At the r2SCAN+rVV10 level, Ge(111), with one H on each top Ge atom, after adsorbing 14.4 O per nm² (1.25 nm² cell) (remark: a rebuilt layer, which a real surface needn't reach; from a provisional projection) shows a mean O-Ge ICOHP (added O bonded to 2 Ge) of -7.49 eV and a mean O-Ge bond order ICOBI (added O bonded to 2 Ge) of 0.76.